Computed values

compound; symmetry; case; theory; remark; highest zone-center phonon frequency [cm⁻¹]
MgTa₈; I4/mmm, tetragonal; -; PET-OMAD-S (machine-learned potential); without LO-TO splitting; 292
InScO3; R3m; -; DFT (PBEsol); without LO-TO splitting; 597
Al₂Cr₃HfC₂; P3m1, trigonal; -; DFT (PBEsol); without LO-TO splitting; 691
GaIn₂KI₄; P2/m, monoclinic; -; DFT (r2SCAN); without LO-TO splitting; 123
Ni3Ti-type Pd₃Zr; -; -; MACE-MPA-0 (machine-learned potential); without LO-TO splitting; 206
BeCd₆Te₇; R3m, rhombohedral; -; MACE-MPA-0 (machine-learned potential); without LO-TO splitting; 448
Sn₂AgAuNi; P3m1, trigonal; -; DFT (PBEsol); without LO-TO splitting; 190
ordered NaZnAs₀.₅P₀.₅; P-4m2, tetragonal; -; PET-OMAD-S (machine-learned potential); without LO-TO splitting; 298
PbCo₃; Cmcm, orthorhombic; -; PET-OMat-S (machine-learned potential); without LO-TO splitting; 249
C₂₀H₂₀F₆O₄PS₁₂; P-1, triclinic; P = 1.5 GPa; r2SCAN+D3(BJ); without LO-TO splitting; 3185
ordered YZrSe₁.₅S₁.₅; Pm, monoclinic; -; MACE-MPA-0 (machine-learned potential); without LO-TO splitting; 293
PbZnTe2; I-42d; -; PET-OMAD-S (machine-learned potential); without LO-TO splitting; 180